Computed values

1. hydroxylated (101) face of α-cristobalite SiO<sub>2</sub> with 4.9 OH nm⁻² present as single silanols, band of the symmetric C-H stretch of CH3 bonded to C (2 modes per cell) at the reacting site after the step O-HfCl3* + iPrOH → O-HfCl2(OiPr)* + HCl (earlier: HfCl4 binds at O-H and loses Cl as HCl), cell area 1.6 nm²: r2SCAN+rVV10 (remark: not checked against measurements; the product may have lower forms) infrared intensity (per cell, field normal to the surface) 5.9 km/mol
2. hydroxyl-covered (0001) face of alpha-Al<sub>2</sub>O<sub>3</sub> with 15.3 bridged OH groups/nm², band of the O-H stretch of hydrogen-bonded OH bonded to two Al (the 3rd highest in wavenumber of 4 such; one mode per cell) at the reacting site after the step O-H* + (O)2HfCl2* → (O)3HfCl* + HCl (earlier: HfCl4 binds at O-H and loses Cl as HCl, then the grafted group loses Cl as HCl to another O-H), cell area 1.4 nm²: r2SCAN+rVV10 (remark: not checked against measurements; the product may have lower forms) infrared intensity (per cell, field normal to the surface) 0.7 km/mol
3. otherwise H-saturated Si(110) surface, band of the torsion of SiH bonded to Si (mixed with the bend of H bonded to two Si; one mode per cell) at the reacting site after the step SiH2Cl* → SiH* + HCl(g) (at two bonded surface atoms (Si-SiH2Cl and Si-H)), cell area 1.3 nm²: PBEsol (remark: not checked against measurements; the product may have lower forms) infrared intensity (per cell, field normal to the surface) 0.7 km/mol
4. uncovered (0001) face of cobalt, band of the symmetric Co-Cl stretch of Cl bonded to three Co (mixed with the motion of the slab's own bonds; Mo-Cl stretch of Cl bonded to two Co and Mo; one mode per cell) at the reacting site after the step MoCl5 → MoCl4* + Cl*, cell area 0.8 nm²: rev-vdW-DF2 (remark: not checked against measurements; the product may have lower forms) infrared intensity (per cell, field normal to the surface) 1.1 km/mol
5. bare Mo(110), band of the Mo-F stretch of F bonded to Mo and W (4 modes per cell) at the reacting site after the step WF6 → WF5* + F*, 1.1 nm² cell: rev-vdW-DF2 (remark: not checked against measurements; the product may have lower forms) infrared intensity (per cell, field normal to the surface) 6.2 km/mol
6. uncovered (0001) face of ruthenium, band of the bend of CH bonded to two C and Ru (mixed with the bend of NH bonded to C and Ru; C-C stretch of CH bonded to two C and Ru; the 4th highest in wavenumber of 7 such; 3 modes per cell) at the reacting site after the step aniline → NHPh* + H* (aniline dissociates at a bond to H), cell area 1.0 nm²: r2SCAN+rVV10 (remark: not checked against measurements; the product may have lower forms) infrared intensity (per cell, field normal to the surface) 0.9 km/mol
7. a-InGaZnO<sub>4</sub> terminated by OH at an areal density of 6.9 nm⁻², band of the Al-O stretch of O bonded to Al and two Zn (mixed with the skeletal bend at Zn bonded to four O; one mode per cell) at the reacting site before the step O-H* + O-AlCl2* → (O)2AlCl* + HCl (earlier: AlCl3 monomer binds at O-H and loses Cl as HCl), cell area 1.2 nm²: PBEsol (remark: not checked against measurements; one small patch, and a learned potential made the glass; other bonds also changed, which the equation doesn't show; rough, from few k-points) infrared intensity (per cell, summed over both in-plane directions) 380 km/mol
8. clean Si<sub>0.25</sub>Ge<sub>0.75</sub>(001)-(2×1) surface, band of the rock of BH2 bonded to Si (one mode per cell) at the reacting site after the step BH3(g) → BH2* + H* (at the two atoms of one dimer (bare Si and bare Si)), cell area 2.5 nm²: rev-vdW-DF2 (remark: not checked against measurements; the product may have lower forms) infrared intensity (per cell, field normal to the surface) 0.0 km/mol